{"formula": "MgSSe2Te3Zn5", "sg": "Pm, No. 6", "xc": "r²SCAN", "CBM effective mass [m0]": 0.15}
{"formula": "C17H22B10", "sg": "P-1, No. 2", "case": "at 0.5 gigapascals", "xc": "HSE06+D3", "longest center-to-vertex distance in the B coordination polyhedron [Å]": 1.185, "ΔV/V [%]": -4.204}